First-principles data

Pb3MgSe4 [R-3m] was studied in PET-MAD-S 1.6 (machine-learned potential), where its bulk modulus equals 51 GPa.
Within r2SCAN, Mo$_2$RhCu [Pmmm, orthorhombic] is found to have a bulk modulus of 254 GPa.
GeSn$_3$O$_8$ [Pmmm, orthorhombic] was studied in PBEsol, where its bulk modulus equals 198 GPa.
Within PET-OMat-S (machine-learned potential), Ba$_2$TeCl$_2$ [P$\bar{3}$m1, trigonal] is found to have a bulk modulus of 28 GPa.
Within PET-MAD-S 1.6 (machine-learned potential), Y$_6$AlGaSe$_4$ [C2/m, monoclinic] is found to have a bulk modulus of 72 GPa.
BaMg [Pm$\bar{3}$m, cubic] was studied in r2SCAN, where its bulk modulus equals 17 GPa.
Hg$_6$SSe$_4$Te [P3m1, trigonal] was studied in Stillinger-Weber (force field), where its bulk modulus equals 51 GPa.
Within SevenNet-0 (machine-learned potential), CsPdI3 [C2/m] (remark: doubtful: it relaxed to a cell whose proportions differ from the given one's by over 8%) is found to have a bulk modulus of 7 GPa.
Within PET-OMAD-S (machine-learned potential), CuAgCdGeTe$_4$ [I$\bar{4}$, tetragonal] is found to have a bulk modulus of 48 GPa.
CaAu$_2$AgZn$_2$ [P$\bar{3}$m1, trigonal] was studied in PBEsol, where its bulk modulus equals 76 GPa.
K$_2$Mg$_2$AsP [P2$_1$/m, monoclinic] (2 + 2 superlattice) was studied in PET-OMAD-S (machine-learned potential), where its bulk modulus equals 29 GPa.
YCuMo$_2$O$_8$ [P$\bar{1}$, triclinic] was studied in HSE06, where its bulk modulus equals 91 GPa.
Within LDA, Ca$_3$AlO [Pm$\bar{3}$m, cubic] is found to have a bulk modulus of 57 GPa.
Within PET-OMAD-S (machine-learned potential), Cd3ZnSeTe3 [R3m] is found to have a bulk modulus of 44 GPa.
Within HSE06, CaMg5P4 [P-3m1] is found to have a bulk modulus of 63 GPa.
Rb$_3$KBr$_4$F$_4$ [Amm2, orthorhombic] was studied in HSE06, where its bulk modulus equals 19 GPa.
TiNb3Al4 [Pm] was studied in PET-OMAD-S (machine-learned potential), where its bulk modulus equals 132 GPa.
Within PET-OMAD-S (machine-learned potential), AlGeS$_2$ [R$\bar{3}$m, rhombohedral] is found to have a bulk modulus of 71 GPa.
Within PBEsol, AuCu$_2$Zn [I$\bar{4}$m2, tetragonal] is found to have a bulk modulus of 156 GPa.
Ti$_4$TaAg$_3$Al$_2$ [P4mm, tetragonal] was studied in MACE-MPA-0 (machine-learned potential), where its bulk modulus equals 132 GPa.
DyPtSi$_3$ [I4mm, tetragonal] was studied in MACE-MPA-0 (machine-learned potential), where its bulk modulus equals 133 GPa.
Within PBEsol, BaInO6I [P312] is found to have a bulk modulus of 83 GPa.
MgHfPdIn [F$\bar{4}$3m, cubic] was studied in PET-MAD-S 1.6 (machine-learned potential), where its bulk modulus equals 103 GPa.
V$_3$Zn [P4/mmm, tetragonal] was studied in PET-OMat-S (machine-learned potential), where its bulk modulus equals 149 GPa.
ZrTiGe [P-62m] was studied in PBEsol, where its bulk modulus equals 141 GPa.
CsKSb$_2$O$_4$ [C2, monoclinic] was studied in SevenNet-l3i5+D3(BJ) (machine-learned potential) (remark: doubtful: it relaxed to a cell whose proportions differ from the given one's by over 8%), where its bulk modulus equals 21 GPa.
AuIn$_2$Cu$_2$Sb [R$\bar{3}$m, rhombohedral] was studied in PBEsol, where its bulk modulus equals 85 GPa.
SnSi$_5$Ge$_4$ [Imm2, orthorhombic] was studied in PET-OMAD-S (machine-learned potential), where its bulk modulus equals 72 GPa.
LaIr$_3$Zn$_2$ [P6/mmm, hexagonal] was studied in PBEsol, where its bulk modulus equals 184 GPa.
Within PBEsol, Ba$_4$SeS$_3$I$_4$ [C2, monoclinic] is found to have a bulk modulus of 22 GPa.
Ga$_5$P$_4$As [Imm2, orthorhombic] was studied in r2SCAN, where its bulk modulus equals 85 GPa.
ScGa$_3$O$_6$ [P$\bar{6}$m2, hexagonal] was studied in PBEsol, where its bulk modulus equals 184 GPa.